Within GGA-PBEsol, orthorhombic CdBe4S3Te2 (space group Imm2) is found to have an electron band mass of 0.56 m_0. Sr3TaN3 (space group Cmcm) was studied in GGA-PBEsol, where its electron band mass equals 0.73 m_0. monoclinic Cs2Sn2STe2 (space group C2/m) was studied in r²SCAN, where its electron band mass equals 0.64 m_0. Within HSE06+D3(BJ), orthorhombic C6H2I2N2O (space group P212121) (remark: doubtful: the result may have an error that comes from the set-up or the analysis) is found to have an electron band mass of 5.48 m_0.